Computed values

compound & space group & system & method & remark & result \\
\hline
cubic GaSb & - & interstitial silicon atom (Si_i) & HSE06 & a lower state may be missing; this method missed its lab check & most positive thermodynamically stable charge state 2 e; lowest stable defect charge state 0.00 e \\
Si2CN4 & #41 & interstitial boron atom (B_i) & DD-RSH-CAM & a lower state may be missing; a further charge may be stable; this method missed its lab check & most positive thermodynamically stable charge state 3 e \\
B-Ta2O5 & C2/c & interstitial Ti & HSE06 & a lower state may be missing; a further charge may be stable; this method missed its lab check & most positive thermodynamically stable charge state 4 e \\
substitutional As on the Se site in freestanding 1T-PtSe2 monolayer & - & - & HSE06 & a charge is only barely stable & maximum stable defect charge q_max 1 e; lowest thermodynamically stable charge state -1 e \\
alpha-Si3N4 & #159 & substitutional iron impurity at the silicon site (Fe_Si), on the 6c site with 4 N neighbours at a mean 1.74 Å & r2SCAN with HSE06 band edges & a charge may not be stable; the carriers may be the host's own; this method missed its lab check & most positive thermodynamically stable charge state 2 e \\
wurtzite AlN & - & substitutional niobium impurity at the aluminum site (Nb_Al) & DD-RSH-CAM & - & most positive thermodynamically stable charge state 2 e \\
B4 ZnO & - & interstitial iron atom (Fe_i) & r2SCAN with HSE06 band edges & a lower state may be missing; a further charge may be stable & most positive thermodynamically stable charge state 3 e; lowest stable defect charge state 0.00 e \\
wurtzite CdS & P63mc & Y on Cd's site & HSE06 & this method missed its lab check & most positive thermodynamically stable charge state 1 e; lowest stable defect charge state 0.00 e \\
alpha-As2Se3 & - & interstitial phosphorus atom (P_i) & r2SCAN+rVV10 with HSE06 band edges & a lower state may be missing; a further charge may be stable & most positive thermodynamically stable charge state 3 e \\
2H-MoSe2 & #194 & substitutional bromine impurity at the selenium site (Br_Se) & r2SCAN+rVV10 with HSE06 band edges & this method missed its lab check & most positive thermodynamically stable charge state 1 e \\
tetragonal SnO & - & interstitial magnesium atom (Mg_i) & r2SCAN+rVV10 with HSE06 band edges & a lower state may be missing; a charge may not be stable; a further charge may be stable; this method missed its lab check & most positive thermodynamically stable charge state 2 e \\
h-BN & P63/mmc & Li on B's site & r2SCAN+rVV10 with HSE06 band edges & - & most positive thermodynamically stable charge state 0.00 e; lowest stable defect charge state -2 e \\
zinc-blende GaAs & #216 & substitutional selenium impurity at the arsenic site (Se_As) & HSE06 & this method missed its lab check & most positive thermodynamically stable charge state 1 e; lowest stable defect charge state 0.00 e \\
w-InN & - & substitutional nickel impurity at the indium site (Ni_In) & HSE06 & a charge may not be stable; this method missed its lab check & most positive thermodynamically stable charge state 3 e; lowest stable defect charge state 0.00 e \\
zinc-blende Ge0.5Si0.5 & #216 & substitutional calcium impurity at the silicon site (Ca_Si) & r2SCAN with HSE06 band edges & - & most positive thermodynamically stable charge state 1 e; lowest stable defect charge state -2 e \\
ZrO2 & Pca21 & interstitial Na & r2SCAN with HSE06 band edges & the carriers may be the host's own; a lower state may be missing; a further charge may be stable & most positive thermodynamically stable charge state 1 e; lowest stable defect charge state 0.00 e \\